LAK on r²SCAN geometries run on melt-quenched amorphous InGaZnO4 (quench rate 3 K/ps), In atom (neighbours O at 2.08, 2.10, 2.14, 2.22, 2.37 and 2.48 Å; nearest metal Zn at 3.13 Å; 4.07 Å from the defect) at an O vacancy (charge +1; the missing O was bonded to 2 In, 1 Ga and 1 Zn; nearest metals Ga at 1.6 Å, Zn at 2.0 Å, In at 2.1 Å, In at 2.5 Å and Zn at 3.3 Å) (remark: not checked against measurements; a learned potential made the glass; the isotropic part lacks core polarization; this form is never the stable one in HSE06) finished: A_iso(¹¹⁵In) = -45.9 MHz, smallest-magnitude eigenvalue of the In-115 hyperfine matrix = -45.3 MHz, middle eigenvalue of the In-115 hyperfine matrix (ordered by magnitude) = -45.6 MHz, principal ¹¹⁵In hyperfine coupling constant of greatest magnitude = -46.7 MHz